Calculations on aqueous [Ni(NH3)2(OH)(H2O)3]⁺ (octahedral, triplet) with ωB97M-V/SMD//B3LYP-D4 with no outer waters yield a lowest Wiberg bond order from Ni to ammonia of 0.22, a highest Wiberg bond order from Ni to ammonia of 0.23, a Ni–OH Wiberg bond index of 0.24, a smallest Wiberg bond order among the Ni–OH2 bonds of 0.11 and a largest Ni–O(water) Wiberg bond index of 0.14. With ωB97M-V/SMD//B3LYP-D4 with no outer waters, we obtain for aqueous [Ni(NH3)5(H2O)]²⁺ (octahedral, triplet) a lowest Wiberg bond order from Ni to ammonia of 0.20, a highest Wiberg bond order from Ni to ammonia of 0.21 and a Ni–OH2 Wiberg bond index of 0.11.